transition-state theory on ωB97M-V//r²SCAN+rVV10 gives the reaction pyridine → C5H5N(H)* (in which the surface's O-H bond parts, with what it took from the surface in brackets) on W native oxide, modeled as a-WO3 with 4.1 OH/nm² (cell footprint 1.46 nm², gas pressure set to 10 Pa) (remark: r2SCAN+rVV10 missed its lab check on sticking probabilities; no saddle was found; one patch of a glass that a learned potential made) a log10 of the forward rate per site in s⁻¹, ignoring the reverse reaction (250 °C) of 4.4.

LAK ΔSCF on r²SCAN geometries gives a Ga atom (neighbours O at 1.83, 1.84 and 1.89 Å; H at 1.65 Å; nearest metal Ga at 3.06 Å; 1.65 Å from the defect) at an O vacancy holding two H (charge 0; as two H on metals; the missing O was bonded to 1 In, 1 Ga and 2 Zn; nearest metals Ga at 1.9 Å, Zn at 2.1 Å, Zn at 3.1 Å, In at 3.3 Å and In at 3.4 Å) in a-InGaZnO4 cooled at a rate of 270 × 10¹² K/s (remark: not checked against measurements; a learned potential made the glass; includes a lasting rearrangement of the glass) a core-level Ga 2p binding-energy shift (relative to its element's mean in the defect-free film) of -0.03 eV.

transition-state theory on HSE06-D3(BJ)//r²SCAN+rVV10 predicts that the reaction Ru(PhEt)(Et-chd) → Ru(PhEt)* + Et-chd (Ru(PhEt)(Et-chd) = (1-ethyl-1,4-cyclohexadiene)(ethylbenzene)ruthenium) at a full inhibitor layer of bis(dimethylamino)dimethylsilane (bound by SiMe2(NMe2)2 + H* → SiC4H12N* + C2H7N; 2.1 per nm²), less one molecule per cell, on a-SiO2 slab with 4.1 surface OH per nm² (cell footprint 1.45 nm², gas pressure set to 10 Pa) (remark: not checked against measurements; from a constrained structure, not a true saddle; one patch of a glass that a learned potential made; the constraint may raise the top; the products lie above the transition state; the reference layer relaxed to a lower form; the slab has a lower form; with estimated vibrations) has a log10 of the rate constant of the reaction from the adsorbed state in s⁻¹ (250 °C) of -17.4.

DFT (r2SCAN) gives an O atom (bonded to 3 Ga; 3.25 Å from the defect) at an O vacancy (charge 0; the missing O was bonded to 3 Ga; nearest metals Ga at 1.6 Å, Ga at 1.6 Å, Ga at 1.9 Å, Ga at 3.4 Å and Ga at 3.5 Å) in am-Ga2O3 (remark: not checked against measurements; a learned potential made the glass; with the core hole its sign may differ) an initial-state O 1s binding-energy shift (relative to its element's mean in the defect-free film) of -0.12 eV and an initial-state O 1s binding-energy shift (relative to the same atom without the defect) of -0.21 eV.

r²SCAN molecular dynamics gives a primary Si recoil in silicon nitride (Si3N4) (β-Si3N4 type, site 4-fold coordinated by N, 182-atom simulation cell at 0 K, initial velocity ≈3° from antiparallel to one atom-to-neighbor bond vector, 68° from head-on with a bonded atom and 87° from the c-axis, N lying 4.8 Å along the initial line of flight and 1.4 Å off it) (remark: not checked against measurements) a threshold displacement energy (for any lasting damage) of 37.4 eV and a threshold displacement energy (for a Frenkel pair, not necessarily of the struck atom) of 37.4 eV.

PBEsol on HSE06 geometries gives Os_i in silicon (Si) (charge +1, spin 1/2, about D2d symmetry, nucleus: Si with 4 Si at 2.35 to 2.36 Å, 4.53 Å from the atom with the most spin, mean of 4 alike) (remark: sensitive to the k-mesh; the isotropic part lacks core polarization) an isotropic ²⁹Si hyperfine coupling a of -19.3 MHz and an axial ²⁹Si hyperfine coupling b (A∥ = a + 2b) of -1.61 MHz.

r²SCAN-D4//ωB97X-D3(BJ) gives the gas-phase dissociative ionization e⁻ + In(EtCp)Me2 → InMe2⁺ + EtCp + 2 e⁻ (remark: not checked against measurements) a thermochemical threshold energy at 0 K of 8.26 eV.

rev-vdW-DF2 gives RuH2(PF3)2(ads) → RuH(PF3)2(ads) + H(ads) on the Ru(0001) surface (remark: this method puts whole depositions too far uphill; a ligand is bound by another atom than usual; a bond is so stretched that an adsorbate may be little more than its pieces) a reaction energy (each species adsorbed separately) of -0.07 eV.